Computed values

When In–O bond cleavage in InF2(H2O)-OIn(OH)2(H2O) (a cluster model of In2O3) by HF together with H3O⁺ in aqueous solution (3 extra explicit H2O, [etchant] = 1 M (pre-associated), not the lowest path found, metal first coordinates the incoming group) is calculated with r2SCAN-D4/SMD//B3LYP-D4 (remark: this method missed its lab check; the metal has fewer neighbors than in many solids, so may react far more easily than its film; the metal may hold too few waters; ωB97M-V's barriers on metals are below measured ones; forms with a further bridge, which can be much lower, were left out), the Gibbs energy barrier at 25 °C (largest rise from the reactants or any minimum reached first) is 61.7 kJ/mol.
We ran r2SCAN-D4/SMD//B3LYP-D4 on Si(OSiH3)2(OH)-Cl + HF2⁻ (aqueous Si–Cl cleavage, cluster model of residual Cl in SiO2) (plus 3 explicit H2O, etchant conc. 1 M, proceeding associatively on a path other than the lowest found) (remark: this method missed its lab check) and found that its Gibbs energy barrier at 25 °C (largest rise from the reactants or any minimum reached first) is 29.9 kJ/mol.